crystal  symmetry  system  method  work function [eV]
(110)-oriented WMoGe2Si2 surface  P4/mmm  9.2 Å film  HSE12s+SOC  4.30